First-principles data

With transition-state theory on optB88-vdW//r2SCAN+rVV10, we obtain for the reaction 2 CH3S* → (CH3S)2 at a full inhibitor layer of methanethiol (bound by MeSH → CH3S* + ½ H2; 6.1 per nm²) on bare Cu(111) (1.48 nm² cell) (remark: r2SCAN+rVV10 missed its lab check on layers' densities and losses; with estimated vibrations) a log10 of the net rate per site in s⁻¹, ignoring competing reactions (150 °C) of -8.7, a log10 of the net rate per site in s⁻¹, ignoring competing reactions (250 °C) of -3.7, a log10 of the net rate per site in s⁻¹, ignoring competing reactions (350 °C) of -0.4 and a log10 of the net rate per site in s⁻¹, ignoring competing reactions (450 °C) of 1.9.
Calculations on the reaction HfCp(NMe2)3 → Hf(C5H5)(NMe2)2* + NMe2* (HfCp(NMe2)3 = (cyclopentadienyl)tris(dimethylamido)hafnium) at a full inhibitor layer of CF3COOH (bound by CF3COOH → C2O2F3* + ½ H2; 6.3 per nm²), less one molecule per cell, on clean Ru(0001) (1.57 nm² supercell, gas pressure 10 Pa) with transition-state theory on rev-vdW-DF2//r2SCAN+rVV10 (remark: not checked against measurements; an unconfirmed saddle; the adsorbed precursor is ionized, so this holds only at about one per cell; the inhibitors move aside, over an unknown barrier; the product can fall back, so it assumes a further step that takes 1 s; with estimated vibrations) yield a log10 of the net rate per site in s⁻¹, ignoring competing reactions (150 °C) of -34.0, a log10 of the net rate per site in s⁻¹, ignoring competing reactions (250 °C) of -31.4 and a log10 of the net rate per site in s⁻¹, ignoring competing reactions (350 °C) of -29.6.
With transition-state theory on HSE06-D3(BJ)//r2SCAN+rVV10, we obtain for the reaction Ru(chd)(CO)2* + H2 → Ru(chd)(CO)2(H2) (which leaves the surface) on amorphous Si3N4 with 4.3 NH2 and 4.3 NH per nm², carrying the product of Ru(chd)(CO)3 → Ru(chd)(CO)2* + CO (1.16 nm² supercell, gas pressure 10 Pa) (remark: not checked against measurements; its edge-sharing tetrahedra may be unusually reactive; one patch of a glass that a learned potential made; the slab has a lower form) a log10 of the net rate per site in s⁻¹, ignoring competing reactions (150 °C) of -4.4, a log10 of the net rate per site in s⁻¹, ignoring competing reactions (250 °C) of -2.8, a log10 of the net rate per site in s⁻¹, ignoring competing reactions (350 °C) of -1.6 and a log10 of the net rate per site in s⁻¹, ignoring competing reactions (450 °C) of -0.8.
With transition-state theory on optB88-vdW//r2SCAN+rVV10, we obtain for the reaction O-H* + Hf(MeCp)2Me(OMe) → O-Hf(MeCp)2(OMe)* + CH4 (Hf(MeCp)2Me(OMe) = methoxo(methyl)bis(methylcyclopentadienyl)hafnium) at a full inhibitor layer of butylphosphonic acid (bound by BuPO3H2 + OH* → PC4H10O3* + H2O; 3.3 per nm²) on amorphous HfO2 with 6.7 OH per nm² (1.19 nm² cell, gas at 10 Pa) (remark: not checked against measurements; a spectator ligand has slipped on or left its metal; an unconfirmed saddle; one patch of a glass that a learned potential made; the separated products may be too high; with estimated vibrations) a log10 of the net rate per site in s⁻¹, ignoring competing reactions (150 °C) of -20.5, a log10 of the net rate per site in s⁻¹, ignoring competing reactions (250 °C) of -17.5 and a log10 of the net rate per site in s⁻¹, ignoring competing reactions (350 °C) of -15.4.
With transition-state theory on optB88-vdW//r2SCAN+rVV10, we obtain for the reaction O-H* + Si(nPr)Cl3 → O-Si(nPr)Cl2* + HCl (Si(nPr)Cl3 = trichloro(propyl)silane) on amorphous SiO2 with 4.1 OH per nm² (1.45 nm² cell, gas at 10 Pa) (remark: r2SCAN+rVV10 missed its lab check on sticking probabilities; one patch of a glass that a learned potential made; the slab has a lower form) a log10 of the net rate per site in s⁻¹, ignoring competing reactions (150 °C) of -7.6, a log10 of the net rate per site in s⁻¹, ignoring competing reactions (250 °C) of -6.6, a log10 of the net rate per site in s⁻¹, ignoring competing reactions (350 °C) of -5.9 and a log10 of the net rate per site in s⁻¹, ignoring competing reactions (450 °C) of -5.3.
With transition-state theory on r2SCAN+rVV10, we obtain for the reaction CH3SO3* → CH3* + SO2* + O* at a full inhibitor layer of methanesulfonic acid (bound by MeSO3H → CH3SO3* + ½ H2; 6.1 per nm²) on clean W(110) (cell footprint 1.48 nm²) (remark: this method missed its lab check on layers' densities and losses; faster ways of decomposing weren't searched; other bonds change too; the product can fall back, so it assumes a further step that takes 1 s; the products may lie far above their lowest places; with estimated vibrations) a log10 of the net rate per site in s⁻¹, ignoring competing reactions (150 °C) of -12.5, a log10 of the net rate per site in s⁻¹, ignoring competing reactions (250 °C) of -10.1, a log10 of the net rate per site in s⁻¹, ignoring competing reactions (350 °C) of -8.5 and a log10 of the net rate per site in s⁻¹, ignoring competing reactions (450 °C) of -7.3.
Calculations on the reaction Ru(EtCp)2 → Ru(EtCp)* + EtCp* (Ru(EtCp)2 = bis(ethylcyclopentadienyl)ruthenium) at a full inhibitor layer of acetic acid (bound by AcOH → C2H3O2* + ½ H2; 6.8 per nm²) on clean Co(0001) (1.47 nm² supercell, gas pressure 10 Pa) with transition-state theory on optB88-vdW//r2SCAN+rVV10 (remark: not checked against measurements; a structure isn't fully relaxed; a surface atom is drawn up, over an unknown barrier; from a constrained structure, not a true saddle; the final products' energy is unknown; with estimated vibrations) yield a log10 of the net rate per site in s⁻¹, ignoring competing reactions (150 °C) of -52.1, a log10 of the net rate per site in s⁻¹, ignoring competing reactions (250 °C) of -42.4 and a log10 of the net rate per site in s⁻¹, ignoring competing reactions (350 °C) of -35.8.
Calculations on the reaction Hf(NMe2)4 → Hf(NMe2)3* + NMe2* (Hf(NMe2)4 = tetrakis(dimethylamido)hafnium) at a full inhibitor layer of butylphosphonic acid (bound by BuPO3H2 + OH* → PC4H10O3* + H2O; 5.6 per nm²), less one molecule per cell, on OH-covered Cu2O(100) (5.6 bridging OH per nm²), a model for native Cu oxide (1.43 nm² supercell, gas pressure 10 Pa) with transition-state theory on rev-vdW-DF2//r2SCAN+rVV10 (remark: not checked against measurements; from a constrained structure, not a true saddle; the final products' energy is unknown; the reference layer relaxed to a lower form; with estimated vibrations) yield a log10 of the net rate per site in s⁻¹, ignoring competing reactions (150 °C) of -96.3, a log10 of the net rate per site in s⁻¹, ignoring competing reactions (250 °C) of -78.9 and a log10 of the net rate per site in s⁻¹, ignoring competing reactions (350 °C) of -67.1.
Calculations on the reaction O-H* + HfCp(OMe)3 → O-Hf(C5H5)(OMe)2* + MeOH (HfCp(OMe)3 = (cyclopentadienyl)trimethoxohafnium) on amorphous Al2O3 with 7.2×10¹⁴ OH/cm² (1.11 nm² supercell, gas pressure 10 Pa) with transition-state theory on ωB97M-V//r2SCAN+rVV10 (remark: r2SCAN+rVV10 missed its lab check on sticking probabilities; a lower path may exist; one patch of a glass that a learned potential made; the slab has a lower form) yield a log10 of the net rate per site in s⁻¹, ignoring competing reactions (150 °C) of 4.1, a log10 of the net rate per site in s⁻¹, ignoring competing reactions (250 °C) of 4.1, a log10 of the net rate per site in s⁻¹, ignoring competing reactions (350 °C) of 4.1 and a log10 of the net rate per site in s⁻¹, ignoring competing reactions (450 °C) of 4.0.
With transition-state theory on rev-vdW-DF2//r2SCAN+rVV10, we obtain for the reaction Ru(PhEt)(Et-chd) → Ru(PhEt)* + Et-chd* (Ru(PhEt)(Et-chd) = (1-ethyl-1,4-cyclohexadiene)(ethylbenzene)ruthenium) at a full inhibitor layer of aniline (bound by aniline → C6H6N* + ½ H2; 4.5 per nm²), less one molecule per cell, on pristine TiN(100) (1.78 nm² supercell, gas pressure 10 Pa) (remark: not checked against measurements; a by-product's leaving isn't counted; a higher saddle may lie on the way; from a constrained structure, not a true saddle; its electronic state is in doubt; with estimated vibrations) a log10 of the net rate per site in s⁻¹, ignoring competing reactions (150 °C) of -25.1, a log10 of the net rate per site in s⁻¹, ignoring competing reactions (250 °C) of -20.6 and a log10 of the net rate per site in s⁻¹, ignoring competing reactions (350 °C) of -17.5.
With transition-state theory on rev-vdW-DF2//r2SCAN+rVV10, we obtain for the reaction C6H11O* + H* → C6H12O at a full inhibitor layer of 3-hexyne (bound by hexyne + H* → C6H11*; 2.7 per nm²) on amorphous TiO2 with 4.1 OH per nm² (1.46 nm² cell) (remark: r2SCAN+rVV10 missed its lab check on layers' densities and losses; one patch of a glass that a learned potential made; the loss may only thin the layer) a log10 of the net rate per site in s⁻¹, ignoring competing reactions (150 °C) of -3.0, a log10 of the net rate per site in s⁻¹, ignoring competing reactions (250 °C) of 1.3, a log10 of the net rate per site in s⁻¹, ignoring competing reactions (350 °C) of 4.1 and a log10 of the net rate per site in s⁻¹, ignoring competing reactions (450 °C) of 6.2.